First-principles data

With scalar-relativistic Hartree-Fock, we obtain for an isolated pair of neutral Pd and Hf atoms (lowest electronic state found, relative to the separate atoms) (remark: not checked against measurements) a pair potential V(r) at r = 0.35 Å of 10956.6 eV, a pair potential V(r) at r = 0.4 Å of 7483.5 eV, a pair potential V(r) at r = 0.45 Å of 5189.2 eV, a pair potential V(r) at r = 0.5 Å of 3641.7 eV, a pair potential V(r) at r = 0.6 Å of 1936.9 eV and a pair potential V(r) at r = 0.7 Å of 1100.4 eV. With ωB97X-D3(BJ), we obtain for the gas-phase protolysis Pt(acac)2 + CH3OH → Pt(CH3O)(acac) + Hacac (Hacac: acetylacetone (enol), acac: acetylacetonate) a r(Pt–O) for the bond formed in the first product of 1.91 Å, a MBO of the newly formed Pt–O bond in product 1 of 0.92, a Hirshfeld charge q(Pt) in the first product of 0.39 e, a r(H–O) for the bond formed in the second product of 1.01 Å and a Mayer bond order between the newly bonded H and O atoms in the second product of 0.86. With DFT (LDA), we obtain for Zn₀.₆₇Mg₀.₃₃O (wurtzite), Ce content 4.17% of cation sites, compensating cation vacancies 4.17% of cation sites (stress-free, one quasi-random Zn28Mg16Ce2O48 cell) (remark: not checked against measurements) a static dielectric constant perpendicular to c at fixed strain of 8.36 and a static relative permittivity ε_r along c at constant strain of 12.55. With DFT-PBEsol, we obtain for Si-site B at the (101) twin boundary in NiSi (MnP structure type) (one solute atom per 1.01 nm²) (remark: not checked against measurements; the fracture surfaces are metastable) a Rice-Wang change in work of separation per solute atom, solute at its most stable site on either fracture surface (negative if embrittling) of -0.58 eV. Calculations on monoclinic Hf₀.₅Zr₀.₅O₂ of space group P21/c doped with Nb at a 12.5% cation-site fraction and N at a 6.25% anion-site fraction (stress-free, one quasi-random Hf14Zr14Nb4O60N4 cell) with hybrid DFT (HSE06) yield an average low-frequency dielectric constant at constant strain of 20.4, a lowest eigenvalue of the clamped static dielectric tensor of 16.4, an intermediate principal static dielectric constant (strain-clamped) of 21.7 and a greatest principal value of the static relative permittivity tensor at zero strain change of 23.1. Calculations on dissociative electron ionisation of an isolated C₂H₂ molecule giving neutral C₂H, H⁺ and 2 outgoing electrons (parent molecule: acetylene) with CCSD(T)//ωB97X-D3(BJ) yield an E_th (thermochemical, 0 K) of 19.29 eV. With scalar-relativistic CCSD(T), we obtain for a single gas-phase pair of neutral K and Nb atoms (lowest electronic state found, head-on collision, by centre-of-mass energy) (remark: not checked against measurements) a closest-approach distance at 10 eV of 1.650 Å, a closest-approach distance at 30 eV of 1.371 Å, a closest-approach distance at 100 eV of 1.064 Å, a closest-approach distance at 300 eV of 0.813 Å, a closest-approach distance at 1000 eV of 0.562 Å and a closest-approach distance at 3000 eV of 0.3841 Å. Calculations on a C atom (in C9H9O3Ru; bonded to O and Ru; one of 3 alike) of the adsorbed product of the step Ru(dmbd)(CO)3 → C9H9O3Ru* + H* (Ru(dmbd)(CO)3 dissociates at a C-H bond of one of the diene's methyls; dmbd = 2,3-dimethylbutadiene) on pristine ruthenium (0001) substrate (coverage 0.99 per nm²) with r2SCAN ΔSCF on r2SCAN+rVV10 geometries (remark: not checked against measurements; the product may have lower forms; a charge-transfer final state, so the main line may lie higher) yield a shift in carbon 1s binding energy, after adding the work function of the surface without adsorbates, from that of carbon bonded to oxygen and ruthenium in Ru(dmbd)(CO)₃ vapor of -1.21 eV and a final-state (screening) part of the C 1s shift (relative to C bonded to O and Ru in gaseous Ru(dmbd)(CO)3, after adding the adsorbate-free surface's work function) of -2.37 eV. With RPBE//rev-vdW-DF2, we obtain for the surface reaction CH₃C(O)CHC(O)CHO(ads) + O(ads) → CH₃C(O)CHC(O)CO(ads) + OH(ads) on Cu(111) (remark: the barrier may be too low, as DFT didn't follow the whole path) a ΔE‡ from the separately adsorbed reactants of 0.42 eV. Calculations on HfI4 adsorbed on a full inhibitor layer of pyridine (bound by pyridine → C5H4N* + ½ H2; 4.7 per nm²), less one molecule per cell, on clean (110) surface of tungsten (1.48 nm² cell, gas at 10 Pa) with transition-state theory on rev-vdW-DF2//r2SCAN+rVV10 (remark: not checked against measurements; it binds more strongly between the inhibitors; with estimated vibrations) yield a base-10 logarithm of the equilibrium fractional coverage of the intact adsorbate at 250 °C, without reactions of -6.2. With hybrid DFT (HSE06), we obtain for Co-doped m-Hf₀.₅Zr₀.₅O₂ (P21/c), 6.25 cat% Co, with 3.12% compensating O vacancies (stress-free, one quasi-random Hf15Zr15Co2O62 cell) (remark: not checked against measurements) a mean high-frequency relative permittivity of 4.32. With ωB97X-D3(BJ), we obtain for gaseous HfF4(NCMe)⁻ (doublet, anion of: (acetonitrile)tetrafluorohafnium) a highest F Hirshfeld spin population of 0.01 and a Hirshfeld spin population on the acetonitrile ligand of 0.90. With r2SCAN+rVV10, we obtain for wurtzite AlN with La on 33.3% of the cation sites ((0001) film at -2% biaxial strain, one quasi-random Al32La16N48 cell, uniform polarization reversal through the layered hexagonal structure) an average anion displacement relative to the cations of 1.369 Å and an effective charge per anion over the polarization reversal path of -2.90 e. With ωB97M-V//ωB97X-D3(BJ), we obtain for the gas-phase dissociation ZnMe(SiMe3)⁻ → ZnMe⁻ + SiMe3 (remark: not checked against measurements; the ion is at best metastable) a dissociation energy at 0 K of 1.85 eV. With hybrid DFT (HSE06), we obtain for monoclinic Hf₀.₅Zr₀.₅O₂ of space group P21/c doped with Y (12.5% of cation sites) and Ge (6.25% of cation sites), compensated by vacancies on 3.12% of O sites (stress-free, one quasi-random Hf13Zr13Y4Ge2O62 cell) (remark: not checked against measurements) a pseudocubic short-axis length of 5.173 Å, a middle pseudocubic lattice parameter of 5.189 Å and a longest pseudocubic lattice parameter of 5.330 Å. Calculations on the etch step (*O)Si(CH3)3 + H2O(g) → *OH + Si(CH3)3(OH)(g) (H2O breaking the last Si-O back bond) on α-cristobalite SiO2(101) with 4.9 single silanols per nm² (1.63 nm² cell) with r2SCAN+rVV10 (remark: not checked against measurements) yield an initial-state adsorption energy E_ad (negative for binding) of -0.70 eV, an energy of the separated products relative to the separated reactants of 0.40 eV, a reaction energy from separated reactants to adsorbed products of -0.53 eV and an energy required to desorb the volatile reaction product of 0.93 eV. With LAK on r2SCAN geometries, we obtain for an O atom (bonded to 1 In, 1 Ga and 1 Zn; 3.59 Å from the defect) at interstitial H (charge -1; as a hydroxyl; nearest metals Ga at 2.4 Å, Zn at 2.5 Å, In at 3.1 Å, Ga at 3.4 Å and Zn at 3.6 Å) in low-density non-crystalline InGaZnO₄ (mass density 5.53 g/cm³) (remark: such values missed their lab check; a learned potential made the glass; metals trap two of the electrons, and in HSE06 such forms are almost never as stable as charge +1; includes a lasting rearrangement of the glass) an electric quadrupole coupling constant C_Q of the O-17 nucleus of 4.10 MHz. With transition-state theory on ωB97M(2)//PBE0-D3(BJ), we obtain for the gas-phase reaction Rh(MeCp)(C2H4)2 + H2 → RhH(C2H4)2 + MeCpH (remark: not checked against measurements; the saddle lies below the separated products; far from the other functionals; oxidative addition wasn't searched) a log10(k_obs/s⁻¹) under pseudo-first-order conditions, 100 Pa co-reactant, 200 °C of -16.3, a log10(k_obs/s⁻¹) under pseudo-first-order conditions, 100 Pa co-reactant, 300 °C of -12.8 and a log10(k_obs/s⁻¹) under pseudo-first-order conditions, 100 Pa co-reactant, 400 °C of -10.3. With r2SCAN with semicore states, we obtain for an In atom (bonded to 5 O at 2.06 to 2.21 Å) in non-crystalline In–Ga–Zn oxide with [In]:[Ga]:[Zn] = 4:1:1 (defect-free, quenched sample 4) (remark: such values missed their lab check, which had only other elements; a learned potential made the glass) a ¹¹⁵In quadrupole coupling C_Q (eQV_zz/h) of 50 MHz. With r2SCAN ΔSCF on r2SCAN+rVV10 geometries, we obtain for an O atom (bonded to C and Al, and to Al of the surface) of intact adsorbed AlMe2(OiPr) on amorphous Al₂O₃ surface with OH at an areal density of 7.2 nm⁻² (coverage 0.90 per nm²) (remark: not checked against measurements; one small patch, and a learned potential made the glass; the surface is metastable, as it has a lower form; a bond of the surface opens) an O 1s core-level shift with respect to O bound to C and Al in gaseous dimethylaluminum isopropoxide of 0.31 eV, an initial-state part of the O 1s shift (relative to O bonded to C and Al in gaseous AlMe2(OiPr)) of 1.19 eV and a final-state (screening) part of the O 1s shift (relative to O bonded to C and Al in gaseous AlMe2(OiPr)) of -0.88 eV. Calculations on Mg/Hf co-substituted wurtzite GaN with cation-site fractions of 4.17% Mg and 4.17% Hf (stress-free, one quasi-random Ga44Mg2Hf2N48 cell, uniform polarization reversal through the layered hexagonal structure) with DFT (r2SCAN) (remark: the same calculation in r2SCAN+rVV10 missed its lab check; real films switch at far lower fields) yield an intrinsic coercive field from max. dE/dP along the path, forward switching of 35.6 MV/cm and a homogeneous-switching coercive field from the path's steepest slope, backward of 34.8 MV/cm. Calculations on the Cl⁻ + WSCl₂⁺ ion-pair channel of gas-phase WSCl₃ under electron impact with ωB97M-V//ωB97X-D3(BJ) (remark: not checked against measurements) yield an E_th (thermochemical, 0 K) of 8.54 eV. Calculations on Si at the Σ17 (530)[001] STGB in bcc Mo (most stable interstitial site, one solute atom per 0.87 nm²) with DFT (r2SCAN) (remark: this method missed its lab check) yield a segregation energy relative to a substitutional site in bulk Mo (negative = favorable segregation) of -0.43 eV. With rev-vdW-DF2, we obtain for Al-terminated θ-CuAl₂(001) with one Cu atom 1.0 Å below the surface replaced by Ir a Δz of Ir from the topmost clean-surface atoms (positive outward) of -0.95 Å, an off-center displacement of Ir of 0.03 Å, an Ir–Al nearest-neighbour distance of 2.50 Å, an Ir–Cu nearest-neighbour distance of 2.56 Å, a Bader charge of the iridium atom of -3.98 e and a maximum relaxation distance of any host atom of 0.14 Å. Calculations on F transfer from adsorbed SiF₃I to the Si/Ti-terminated C54-TiSi₂(131) surface (unit cell with a < b < c) to give SiF₂I* and F* with r2SCAN+rVV10//rev-vdW-DF2 (remark: the same calculation in rev-vdW-DF2 missed its lab check; DFT didn't follow the whole path) yield an energy barrier for the surface reaction from the adsorbed initial state of 0.44 eV and an energy of the activated complex relative to the reactant in the gas phase of -0.51 eV. Calculations on V_Ge-mediated Ti_Ge diffusion in rutile germanium dioxide (P4₂/mnm) (path: the lowest for long-range travel along one line, charge -4) with hybrid DFT (HSE06) (remark: a rival form or path lies close; not checked against measurements) yield a lowest principal value of the migration dipole tensor, P_saddle − ⟨P_ground⟩ with the ground state averaged over its orientations (positive when it dilates the lattice) of -4.1 eV, a second-largest eigenvalue of the migration dipole tensor P_sad − ⟨P_gs⟩, ground state averaged over its orientations, positive sign for dilation of 1.9 eV and a maximum eigenvalue of the elastic dipole difference P_saddle − ⟨P_gs⟩, with ⟨ ⟩ the average over orientations (positive = expansive) of 18.3 eV. With a mean-field microkinetic model on optB88-vdW//rev-vdW-DF2 (worse than guessing on published processes), we obtain for thermal AB-cycle ALD of CoSi (A = Co(CO)₃(NO), B = Si₃H₈) on Co/Si-terminated CoSi(100) (doses: 10 Pa for 2 s then 100 Pa for 10 s, with 5 s purges) (remark: this model missed its lab check; growth from the precursor alone may be false; the model has no sink for the precursor's carbon, so any that stays limits growth; saturation is unsure, as dense layers rebuild the surface; self-limited growth, off the film's composition, with solid SiO2 favoured; the precursor alone deposits more if its residues can form a compound) a net Co growth per cycle at 300 °C of 1.4 atoms/nm², a net Si growth per cycle at 300 °C of 2.8 atoms/nm², a net Co growth per cycle at 400 °C of 1.9 atoms/nm² and a net Si growth per cycle at 400 °C of 3.7 atoms/nm². Calculations on the gas-phase reaction SiF4 → SiF3 + F with a collision-limit estimate on PBE0-D3(BJ) (remark: not checked against measurements) yield an upper-bound log10 k(p→∞) at 200 °C, with k in s⁻¹ of -54.0, an upper-bound log10 k(p→∞) at 300 °C, with k in s⁻¹ of -41.4 and an upper-bound log10 k(p→∞) at 400 °C, with k in s⁻¹ of -32.5. Calculations on the Cr(111)/w-Al₀.₇₅Sc₀.₂₅N(0001)/Cr(111) capacitor in short circuit (8 cation planes thick, ordered alloy with zigzag chains of the rarer cation, bcc Cr strained to fit the film, abrupt single-domain model) with RPBE on r2SCAN+rVV10 geometries (remark: the same calculation in HSE06 missed its lab check; the electrode is strained by up to 7.1%; an electrode reconstructed; sensitive to spin) yield an electron SBH at the interface on the tail side of the polarization vector of 1.47 eV, an electron Schottky barrier height with polarization pointing toward the interface of 1.53 eV, a p-type Schottky barrier with polarisation pointing away from the interface of 2.17 eV and an E_F − E_V at the interface that the polarisation points towards of 2.12 eV. Calculations on the reaction Ni(tmeda)Cl2* → Ni(CH3N(CH3)CH2CHN(CH3)CH3)Cl2* + H* on Al/Ni-terminated NiAl(110) precovered with 12.2 Al per nm² (1.64 nm² cell, tmeda: tetramethylethylenediamine) with harmonic transition-state theory on optB88-vdW//rev-vdW-DF2 (remark: the same calculation in rev-vdW-DF2 missed its lab check on clean surfaces' barriers; the surface itself rearranges; only an estimate, as no saddle converged; may be too fast, as any rise to the separated fragments isn't counted) yield a log10 of the probability of reaction per surface impingement from the gas at 300 °C of 0.0. With r2SCAN+rVV10, we obtain for AA-stacked bilayer MoSe₂ (parallel, AbA AbA) (under a vertical pressure of 0.5 GPa, sites lettered from the bottom, anions in capitals) (remark: not checked against measurements) an enthalpy relative to AbA BcB stacking of 89.41 meV per unit cell and an interlayer spacing d (between the facing atomic planes) of 3.773 Å. With RPBE on r2SCAN geometries, we obtain for Mn diffusing by the vacancy mechanism in ruthenium aluminide (Pm3̄m) (on Al's site, paired with a vacancy of Al) (remark: not checked against measurements; activation energies built on it missed their lab check) a barrier to long-range 3D migration of 3.72 eV and a maximum saddle-point energy of the dopant-moving jumps, with the lowest dopant–vacancy pair as zero of 3.72 eV.